Calculated properties

A (001) film of Zr4NbC4 (about 9 Å thick (on the ordered crystal's own axes), with B for the outermost C) was studied in HSEsol (remark: doubtful: this k-mesh is coarse for a metal), where its vacuum work function equals 4.43 eV.
Within r²SCAN+SOC, the (001) surface of Pd3AgZn (C2/m) (14.1 Å film) is found to have a vacuum work function of 4.38 eV.
The (100) face of gold indium tin antimonide (Au₄InSnSb₂) (I4/mmm) (8.5 Å thick layer) was studied in r²SCAN, where its vacuum work function equals 4.41 eV.
The (010) face of Ta-W-Mo compound Ta₃WMo (C2/m) (4.5 Å thick layer) was studied in vdW-DF2, where its vacuum work function equals 4.79 eV.
Within HSE06, the (101) face of Sc-Ir-In compound Sc₅Ir₄In (P4/mmm) (9.2 Å thick layer) (remark: doubtful) is found to have a vacuum work function of 3.42 eV.
The (11-20) surface of WRuNiSi3 (R3m) (3.9 Å film) was studied in r²SCAN+rVV10, where its vacuum work function equals 4.83 eV.
Within LDA, the (001) face of Mg-Sc-Co compound Mg₂Sc₂Co (I4/mmm) (10.0 Å thick layer) is found to have a vacuum work function of 3.16 eV.
Within PBEsol, the (110) face of chromium tantalum carbide (Cr₂Ta₂C₃) (C2/m) (8.6 Å thick layer) is found to have a vacuum work function of 3.41 eV.
Within PBEsol, a (101) film of BaSr2In3 (about 8 Å thick ({310} on the underlying cubic axes), with Al for the outermost In) is found to have a vacuum work function of 2.96 eV.
The (100) face of palladium indium arsenide (Pd₃In₂As) (Cmc2₁) (11.6 Å thick layer) was studied in optPBE-vdW, where its vacuum work function equals 4.43 eV.
Within HSE06, the (11-20) face of Co-Pt-Ni compound CoPtNi₃ (R3m) (7.7 Å thick layer) is found to have a vacuum work function of 4.38 eV.
The (001) face of W-Rh compound WRh₂ (I4₁/amd) (5.7 Å thick layer) was studied in SG4, where its vacuum work function equals 4.83 eV.
Within PBEsol, the (100) surface of CaRhCoP2 (I-4m2) (3.9 Å film) is found to have a vacuum work function of 3.98 eV.
The (001) face of Ta-Rh compound TaRh (P4/nmm) (6.0 Å thick layer) was studied in r²SCAN-L, where its vacuum work function equals 4.10 eV.
Within HSE06, the (110) face of Co-Pt-Zn compound CoPtZn₂ (Fm-3m) (4.2 Å thick layer) is found to have a vacuum work function of 4.42 eV.
Within HISS, a thin (101)-oriented layer of W-Cr compound W₂Cr (thickness ≈ 12 Å, indexed as {310} in the underlying cubic cell) is found to have a vacuum work function of 3.66 eV.
Within r²SCAN, the (001) face of yttrium zirconium nitride (YZr₂N₃) (I4/mmm) (20.9 Å thick layer) is found to have a vacuum work function of 2.09 eV.
Within HISS, the (100) face of manganese aluminum silicide (Mn₂AlSi) (I4/mmm) (3.7 Å thick layer) is found to have a vacuum work function of 4.18 eV.
Within HISS, the (10-11) face of Ba-Mg-Ag-Ga compound BaMg₂Ag₂Ga₂ (R-3m) (11.6 Å thick layer) is found to have a vacuum work function of 3.37 eV.
Within PBEsol, the (11-20) face of Sr-Ir-Zn compound Sr₂IrZn (R3m) (6.5 Å thick layer) is found to have a vacuum work function of 3.00 eV.
Within HSEsol+SOC, the (100) face of Mo-Pt compound MoPt₂ (Immm) (9.6 Å thick layer) is found to have a vacuum work function of 4.76 eV.
The (100) surface of SrMnSb2 (P4/nmm) (6.5 Å film) was studied in BLYP (remark: not the ground state), where its vacuum work function equals 2.87 eV.
The (010) face of lanthanum gallium germanide (La₃Ga₂Ge₄) (C2/m) (8.5 Å thick layer) was studied in HSE06, where its vacuum work function equals 3.75 eV.
Within r²SCAN, the (001) face of La-Ir-In compound LaIrIn₂ (Cmcm) (16.3 Å thick layer) is found to have a vacuum work function of 3.92 eV.
Within r²SCAN+SOC, the (110) surface of ZrTi2Nb6 (C2/m) (8.3 Å film) is found to have a vacuum work function of 3.74 eV.
The (010) surface of YbPd2Si (Pnma) (10.3 Å film) was studied in r²SCAN, where its vacuum work function equals 3.81 eV.
The (110) face of Ti-Mn-Rh compound Ti₄MnRh₃ (P4/mmm) (4.2 Å thick layer) was studied in HSE06, where its vacuum work function equals 4.25 eV.
Within r²SCAN, the (110) face of Rh-Pt-Al compound RhPt₄Al₅ (P4/m) (9.5 Å thick layer) is found to have a vacuum work function of 4.54 eV.
the (001) B19 PtV surface (19.0 Å thick layer) was studied in BEEF-vdW, where its vacuum work function equals 5.18 eV.
The (100) face of yttrium iridium germanide (YIr₄Ge₆) (I-42m) (9.9 Å thick layer) was studied in HSE06, where its vacuum work function equals 4.62 eV.
The (11-20) face of Sr-Zn compound SrZn₂ (P6₃/mmc) (8.7 Å thick layer) was studied in PBEsol, where its vacuum work function equals 3.24 eV.
The (001) face of Ca-Pt compound Ca₅Pt₂ (C2/c) (7.5 Å thick layer) was studied in PBEsol, where its vacuum work function equals 2.89 eV.